## SnP₃ [R3̄m]
PBEsol + spin-orbit coupling results
resistivity at 300 K with current parallel to a: 48 μΩ·cm
electrical resistivity along the c axis at 300 K: 22 μΩ·cm

## InBi₄Se₇ [P3̄m1]
PBEsol + spin-orbit coupling results
resistivity at 300 K with current parallel to a: 650 μΩ·cm
electrical resistivity along the c axis at 300 K: 1700 μΩ·cm